Calculated properties

CoPd5Ge2Si (1 0 2) surface [#38]; r²SCAN; surface energy 1.25 J/m²